- bare Mo(110), surface Mo atom (bonded to 10 Mo, and to Si of the adsorbate; 0.1 Å below the adsorbate-free surface's top heavy atom) beside the adsorbed product of the step SiCl4 → SiCl3* + Cl*, coverage 0.89 per nm²: RPBE ΔSCF on r2SCAN+rVV10 geometries (remark: its lab check passed, but had no case like this; the product may have lower forms) core-level Mo 3d5/2 binding energy (from the Fermi level, calibrated to one measured line) 227.44 eV, core-level Mo 3d5/2 binding-energy shift (relative to the substrate's own line) -0.46 eV